Crystal & Space group & Case & Functional & Result \\
\hline
Ta14WMo & P4/mmm & - & r²SCAN+SOC & near-Fermi-level density of states (DOS, window half-width ≈ 0.4 eV) 1.183 states/eV per atom \\
CuCa3N2O & P4/mmm & (110) face, d_slab = 12.3 Å & r²SCAN+rVV10 & E_vac − E_F 3.42 eV \\